formula	system	functional	remark	min. d(F–Ga), adsorbate F to surface Ga [Å]	min. d(C–Ga), adsorbate C to surface Ga [Å]	min. d(C–N), adsorbate C to surface N [Å]	largest change in d(C–F) from the free to the adsorbed molecule [Å]
CF$_2$ adsorbed on GaN(0001), F-terminated at θ = 3/4 with respect to top Ga	adsorbed as the whole molecule, 0.95 per square nanometre	r2SCAN+rVV10	the slab has an unscreened polarization field; a bond of the surface opens	2.04	1.94	1.38	0.200